- the aqueous cleavage of the Si-N bond of SiH(OH)2-NHSiH3 (a cluster model of silicon nitride) by water (helped by NH3), 3 further explicit waters, etchant at 1 mol/L, associative path: ωB97M-V/SMD//B3LYP-D4 (remark: this method missed its lab check; in ωB97M-V/SMD it lies below a neighboring minimum, so is no barrier from that side) ΔG‡ for Si-N bond cleavage via TS3 measured from the separated reactants at 25 °C 22.0 kJ/mol